First-principles data

According to r²SCAN, the rhombohedral Co$_{3}$Ag$_{3}$Cu(11$\bar{2}$0) surface in R3m (t$_{film}$ = 6.7 Å) has an electronic DOS in a window of about ±0.2 eV centered on the Fermi energy of 0.513 states/eV per atom, a spin polarization near the Fermi level of -38.98 % and a maximum site-projected spin moment of 2.130 μB.